Calculated properties

We ran G0W0@ωB97X-D3(BJ)//ωB97X-D3(BJ) on gaseous IrF4 (name: iridium tetrafluoride) (remark: not checked against measurements) and found that its electron binding energy of occupied level 1, numbered downward from the highest with degenerate levels taken together is 12.4 eV, its electron binding energy of occupied level 2, numbered downward from the highest with degenerate levels taken together is 12.7 eV, its electron binding energy of occupied level 3, numbered downward from the highest with degenerate levels taken together is 13.1 eV, its electron binding energy of occupied level 4, numbered downward from the highest with degenerate levels taken together is 13.5 eV, its electron binding energy of occupied level 5, numbered downward from the highest with degenerate levels taken together is 14.6 eV and its electron binding energy of occupied level 6, numbered downward from the highest with degenerate levels taken together is 14.9 eV.
We ran DD-r2SCAN on Ca on Ga's site in beta-Ga2O3 (C2/m) (on the Ga site with 6 O neighbours at a mean 2.00 Å, net spin 1 μB at charge 0 and 0 μB at charge -1) (remark: the carrier changes its orbital on the way; the host also self-traps holes; such barriers missed their lab check, and real ones can be far lower) and found that its Marcus activation energy for hole capture by the defect in charge state -1 is 0.01 eV.
When the reaction Mg(Me2amd)2* → Mg vacancy + Mg(Me2amd)2(g) (Me2amd = N,N'-dimethylacetamidinate) at a top Mg atom (originally bonded to 5 F) on (110) surface of MgF₂ (lateral cell area of 1.58 nm²) is calculated with RPBE//r2SCAN+rVV10 (remark: not checked against measurements; a state may be metastable; crowded by its periodic images), the E_des of the etch product is 0.54 eV.
We ran r2SCAN+rVV10 on the etch step (*NH)2(*O)SiF + H(g) → (*NH)2SiHF + *O• (H• breaking the Si-O back bond, from the Si side; NH in place of two of the site's O neighbours) on α-cristobalite SiO2(101) with 4.9 single silanols per nm² (1.63 nm² cell) (remark: not checked against measurements) and found that its E_ads = E(surface + reactant) − E(surface) − E(reactant) is -0.11 eV and its ΔE_rxn from isolated reactants to product is 1.99 eV.
We ran rev-vdW-DF2 on an ordered monolayer of the silanetriol C10H7F17O3Si (O-H* + R-Si(OH)3 → O-Si(OH)2R* + H2O, R = 1H,1H,2H,2H-perfluorodecyl) on hydroxylated wurtzite ZnO(0001), with 5.6 bridging OH per nm² (2.77 molecules per nm², 1 per cell) (remark: the polar slab has an unscreened field; the silanes aren't cross-linked; protons moved, so the layer isn't quite the equation's product; includes a rearrangement of the surface) and found that its number of gauche defects in the tails is 0 per cell, its ⟨N_bonds⟩ (molecule–surface) is 3 per molecule, its bond length between the molecule's anchoring Si atom and the substrate O is 1.64 Å and its mean d(O_mol–Zn_surf) is 2.01 Å.
We ran r²SCAN on an O atom (bonded to 1 Ga and 2 Zn; 3.58 Å from the defect) at an O vacancy (charge +2; the missing O was bonded to 2 Ga and 1 Zn; nearest metals Ga at 1.6 Å, Ga at 2.0 Å, Zn at 2.4 Å, Ga at 3.3 Å and Zn at 3.3 Å) in amorphous In-Ga-Zn oxide (In:Ga:Zn = 1:3:6) (remark: not checked against measurements; a learned potential made the glass; includes a lasting rearrangement of the glass; without the cell's charged background, about 0.2 eV higher per unit of positive charge; with the core hole its sign may differ) and found that its initial-state oxygen 1s core-electron binding energy minus its mean value in the film without defects is -0.08 eV and its initial-state ΔBE(O 1s) vs. the same atom without the defect is 0.10 eV.
When a C atom (in C6H14O3V; bonded to 3 H and C; one of 4 alike) of the adsorbed product of the step O-H* + VO(OiPr)3 → O-VO(OiPr)2* + iPrOH on hydroxyl-covered monoclinic HfO₂(-111) with OH densities of 2.3 nm⁻² (terminal) and 2.3 nm⁻² (bridging) (surface coverage 0.76 nm⁻²) is calculated with PBEsol ΔSCF on r2SCAN+rVV10 geometries (remark: its lab check passed, but had no case like this; the product may have lower forms), the BE(C 1s) relative to E_vac of the surface prior to adsorption (single-line experimental calibration) is 289.61 eV.
When an ordered monolayer of the aminosilane C12H29NSi (O-H* + R-SiMe2(NMe2) → O-SiMe2R* + HNMe2, R = octyl) on Si(111), with one OH on each top Si atom (grafting density 3.13 molecules/nm², 2 per simulation cell) is calculated with BEEF-vdW on rev-vdW-DF2 geometries (remark: this kind of calculation missed its lab check; such changes were mostly too negative; includes a rearrangement of the surface), the vacuum level shift ΔE_vac on coating, excluding band bending is -0.36 eV.
We ran LAK on r2SCAN geometries on a Zn atom (bonded to 4 O at 1.98 to 2.05 Å) (the lower in coupling of 2 such) in indium zinc oxide (amorphous, 1 In per 3 Zn) (defect-free, melt-quenched sample 7) (remark: such values missed their lab check; a learned potential made the glass) and found that its ⁶⁷Zn NMR quadrupolar coupling parameter C_Q is 22.0 MHz.
When a Ga atom (bonded to 4 O; to 5 O without the defect; 2.16 Å from the defect) at an O vacancy (charge 0; the missing O was bonded to 1 Ga and 3 Zn; nearest metals Zn at 1.6 Å, Zn at 1.6 Å, Zn at 1.9 Å, Ga at 2.2 Å and Ga at 3.2 Å) in gallium zinc oxide (amorphous, 1 Ga per 1 Zn) is calculated with r²SCAN (remark: such values missed their lab check; a learned potential made the glass), the ⁷¹Ga quadrupolar coupling constant C_Q is 23.2 MHz and the quadrupole asymmetry parameter η is 0.83.
We ran rev-vdW-DF2 on the reaction cyclo[CCCHCHCHCH]* → CCHCHCHCHC* on Pt(111) (remark: this method missed its lab check) and found that its activation barrier relative to the adsorbed reactant is 1.32 eV.
We ran ωB97X-D3(BJ) on the reactant complex of the gas-phase protolysis Sn(N(CH3)2)4 + HCOOH → Sn(N(CH3)2)3(HCOO) + HN(CH3)2 (singlet) and found that its r(H–N) for the bond made in the reaction is 1.59 Å and its MBO of the H–N bond that forms in the reaction is 0.15.
When CH₃CH₂CCHCCHCH adsorbed on the Co/Si-terminated CoSi₂(110) surface is calculated with RPBE//rev-vdW-DF2 (remark: the same calculation in rev-vdW-DF2 missed its lab check), the formation energy ΔE_f with respect to gaseous CH₄ and H₂ is 7.89 eV.
When a pair made of Si substituting for Al and C substituting for N (Si_Al–C_N) in w-aluminium nitride (charge +1, spin 1/2, about Cs symmetry, nucleus: Al with 3 N at 1.87 to 1.91 Å and 1 C at 1.99 Å, 1.99 Å from the atom with the most spin, mean of 2 alike) is calculated with HSE, the aluminum-27 nuclear quadrupole coupling eQV_zz/h is 3.81 MHz, the η is 0.37, the atomic spin population (Voronoi partitioning) is 0.012 electrons, the site-projected net spin of s character (PAW sphere) is -0.002 electrons, the p-orbital spin population in the atom's PAW sphere is 0.003 electrons and the d-orbital spin population in the atom's PAW sphere is 0.005 electrons.
When the reaction Al(CH3)3(g) → Al(CH3)2* + CH3* (dissociative adsorption; Al(CH3)2 goes to the N rest atom and CH3 to the In adatom) at an adatom and the nearest rest atom (bare In and bare N) on clean InN(000-1)-2×2 with In adatoms (1.30 nm² cell) is calculated with RPBE//r2SCAN+rVV10 (remark: not checked against measurements), the adsorption energy before reaction, E(adsorbed) − E(separated) is -1.26 eV and the energy of reaction, from isolated reactants to product is -2.33 eV.
We ran r²SCAN on a gallium dangling bond back-bonded to three nitrogen atoms near the interface of SiO₂ on polar Al₀.₂₅Ga₀.₇₅N faces (0.6 Å into the Al0.25Ga0.75N from interface 1, the metal face, (0001), of Al0.25Ga0.75N against SiO2, total charge 0, reaction: among the atoms of Ga-H + HCl, a step that breaks Ga-O, Ga-H and Cl-H and forms Al-Cl and H-H) (remark: one path at one site in one model; an end point may not be fully relaxed; may include a change elsewhere in the stack; not checked against measurements) and found that its relative energy of the initial configuration (zero: neutral passivated defect alone + gaseous HCl) is 0.67 eV.
When CH₃OH* → CH₃* + OH* on CO/Mo(321) (CO precoverage = 9.0 nm⁻²) (simulation cell of 1.11 nm² in the surface plane) is calculated with rev-vdW-DF2 (remark: this method missed its lab check on clean surfaces' barriers; the layer has a lower arrangement that the search missed; the search may have missed a lower arrangement of the layer; the barrier may be too low, as DFT didn't follow the whole path), the activation barrier relative to the adsorbed reactant is 1.53 eV and the TS energy vs. gas-phase reactant is 0.34 eV.
We ran GGA-PBEsol on tin-doped Hf₀.₅Zr₀.₅O₂ in the polar Pca2_1 phase, Sn on 6.25% of cation sites ((111) film with ε_xx = ε_yy = -2% in the film plane, one Hf₁₅Zr₁₅Sn₂O₆₄ SQS supercell, homogeneous reversal via space group Pbcm, O atoms traversing the cation planes) (remark: the same calculation in r2SCAN+rVV10 missed its lab check; real films switch at far lower fields) and found that its theoretical intrinsic coercivity from the steepest slope of the polarization-reversal path, forward is 14.7 MV/cm and its intrinsic coercive field from the maximum slope of the switching path, backward is 14.9 MV/cm.
We ran r2SCAN with semicore states on a Ga atom (bonded to 5 O at 1.85 to 2.20 Å) in gallium zinc oxide (amorphous, 5 Ga per 1 Zn) (defect-free, melt-quenched sample 4) (remark: such values missed their lab check; a learned potential made the glass) and found that its ⁷¹Ga quadrupolar coupling constant C_Q is 21.4 MHz.
When gaseous BMe2F (name: fluorodimethylborane) is calculated with binary-encounter-Bethe (BEB) theory on G0W0 levels//ωB97X-D3(BJ) (remark: not checked against measurements), the total EI cross section (100 eV) is 8.83 Å², the total EI cross section (200 eV) is 7.25 Å², the total EI cross section (500 eV) is 4.37 Å² and the total EI cross section (1000 eV) is 2.68 Å².
We ran GGA-PBEsol on W randomly substituted for Zr in cubic zirconium(III) nitride (Fm-3m, #225) (defect-to-lattice-site ratio 2.9:100, corresponding to 6% of the zirconium positions) and found that its typical nearest-neighbor distance d(W–W) is 4.88 Å, its typical nearest-neighbor distance from W to Zr is 3.08 Å, its typical nearest-neighbor distance from W to N is 2.21 Å, its typical nearest-neighbor distance d(Zr–Zr) is 3.18 Å, its typical nearest-neighbor distance from Zr to N is 2.25 Å and its typical nearest-neighbor distance d(N–N) is 3.18 Å.
When AlCl₂* dissociation to AlCl* + Cl* at the (100) surface of rhodium is calculated with harmonic transition-state theory on RPBE//rev-vdW-DF2, the log10(k_1/s⁻¹), forward step, T = 200 °C is 10.7, the log10(k_1/s⁻¹), forward step, T = 300 °C is 10.9, the log10(k_1/s⁻¹), forward step, T = 400 °C is 11.1 and the log10 of the site-normalized backward rate constant in s⁻¹ at unit coverages, 300 °C is 7.3.
When Ge_P substitutional defect at a 90° Shockley partial with P core in cubic indium monophosphide (F-43m, #216) (Burgers vector 1/6⟨112⟩, line along ⟨110⟩, glide plane (111), core structure: glide set, with the double-period reconstruction, one defect per 16.7 Å of line) is calculated with HSE06 on r2SCAN geometries (remark: not checked against measurements), the thermodynamically stable defect charge state at the core, midgap Fermi level is -1 e, the equilibrium charge state q in the bulk for E_F = E_VBM + E_g/2 is -1 e and the Fermi level above the bulk VBM at which the defect in the bulk changes between charge states 0 and -1 is 0.22 eV.
When WC (P-6m2) (WC-type structure, in hydrostatic tension) is calculated with RPBE (remark: past the first instability in r2SCAN), the hydrostatic stress σ_h (tension positive) at 12% average linear strain is 59.0 GPa, the hydrostatic stress σ_h (tension positive) at 14% average linear strain is 60.3 GPa, the hydrostatic stress σ_h (tension positive) at 16% average linear strain is 60.3 GPa, the hydrostatic stress σ_h (tension positive) at 18% average linear strain is 59.4 GPa and the hydrostatic stress σ_h (tension positive) at 20% average linear strain is 57.9 GPa.
When outward diffusion of F at the Cu(111) surface (the most weakly bound atom of an adsorbed layer of 5.9 F atoms/nm² (3 per cell), with the others left on the surface, from its most stable site 2.15 to 4.3 Å deep to that up to 2.15 Å deep) is calculated with rev-vdW-DF2 (remark: not checked against measurements; a host atom moved far off its site; metastable, as a structure with a displaced host atom lies lower; a lower minimum on the inner side makes the barrier from there higher; the saddle leads to a state with a displaced host atom; not the effective barrier, as the route passes a lower minimum that would trap the atom), the E_TS − E_IS without zero-point energy is 0.00 eV.
When a surface Ti atom (bonded to 5 O, and to N of the adsorbate; 0.7 Å below the adsorbate-free surface's top heavy atom) beside the adsorbed product of the step SiH3(NiPr2) → SiH3* + NiPr2* on bare rutile TiO2(110) (coverage 0.87 per nm²) is calculated with r2SCAN on r2SCAN+rVV10 geometries (remark: the product may have lower forms), the ground-state QTAIM charge of Ti is 2.22 e and the Bader charge on Ti in the core-hole state, including the charge of the hole is 2.00 e.
We ran PBE0-D3(BJ)/SMD//B3LYP-D4 on the aqueous cleavage of the Ga-O bond of Ga(OH)2(H2O)-OZn(OH)(H2O)2 (a cluster model of an oxide of In, Ga, Zn or Sn, such as IGZO or ITO) by acid hydrolysis with H3O⁺ (hydrolytic pathway, 1 M etchant, 3 added explicit waters) (remark: this method missed its lab check; the metal has fewer neighbors than in many solids, so may react far more easily than its film; the metal may hold too few waters; ωB97M-V's barriers on metals are below measured ones; forms with a further bridge, which can be much lower, were left out) and found that its Gibbs energy of activation at 25 °C taken as the largest increase from the reactants or any preceding minimum is 70.4 kJ/mol and its log10(k_Eyring/s⁻¹) per bond at 25 °C with 1 mol/L etchant is 0.5.
When the band of the symmetric Mo-F stretch of F bonded to Mo (mixed with the Al-O stretch of O bonded to three Al and Mo; one mode per cell) at the reacting site after the step MoF6 → MoF5* + F* on α-Al₂O₃(0001) surface without adsorbates (lateral cell size 1.4 nm²) is calculated with r2SCAN+rVV10 (remark: the product may have lower forms; less sure, as it couples to atoms that were held), the relative weight of the specified vibration in the band is 46 %.
When the aqueous cleavage of the Si-N bond of SiF3-NHSiH3 (a cluster model of silicon nitride) by water (2 further explicit waters, in pure water, associative path) is calculated with ωB97M-V/SMD//B3LYP-D4 (remark: this method missed its lab check; the change with temperature is unreliable; ωB97M-V's Si-N barriers are far below those from measured etch rates), the Gibbs energy of activation at 80 °C taken as the largest increase from the reactants or any preceding minimum is 50.2 kJ/mol, the log10(k_Eyring/s⁻¹) per bond at 80 °C in pure water is 5.4, the Gibbs energy of activation at 160 °C taken as the largest increase from the reactants or any preceding minimum is 63.6 kJ/mol and the log10(k_Eyring/s⁻¹) per bond at 160 °C in pure water is 5.3.
When the gas-phase reaction NbCl5(PH3) → NbCl5 + PH3 is calculated with a collision-limit estimate on ωB97M(2)//PBE0-D3(BJ) (remark: not checked against measurements), the log10(k∞,max/s⁻¹) at 200 °C is 10.7, the log10(k∞,max/s⁻¹) at 300 °C is 11.8 and the log10(k∞,max/s⁻¹) at 400 °C is 12.6.
We ran HISS on the chlorine-on-oxygen substitutional defect in InGaZnO₄ (amorphous, low density, 5.53 g/cm³) (O site, d(Ga–O) = 1.81, 1.90 Å and d(In–O) = 2.14 Å in the defect-free cell) (remark: a learned potential made the glass; not checked against measurements; one site in one model) and found that its Fermi level, counted upwards from the conduction band minimum, at which the ion takes two electrons and parts into a neutral O vacancy and a distant ion (charge +1) is -0.06 eV.
We ran r²SCAN on a Ga atom (bonded to 5 O and 1 H; to 5 O without the defect; 1.80 Å from the defect) at an O vacancy with one H 4.2 Å away (charge -1; as H on metal; the missing O was bonded to 2 In and 2 Ga; the metals nearest to the vacant site are In at 1.6 Å, Zn at 1.8 Å, Ga at 1.9 Å, Ga at 3.1 Å and Ga at 3.6 Å) in amorphous In-Ga-Zn oxide (In:Ga:Zn = 2:3:1) (remark: not checked against measurements; a learned potential made the glass; it may ionize in a larger cell; metals trap two of the electrons, and in HSE06 such forms are almost never as stable as charge +1; without the cell's charged background, about 0.2 eV higher per unit of positive charge; with the core hole its sign may differ) and found that its initial-state gallium 1s core-electron binding energy minus its mean value in the film without defects is -0.24 eV and its initial-state ΔBE(Ga 1s) vs. the same atom without the defect is -0.14 eV.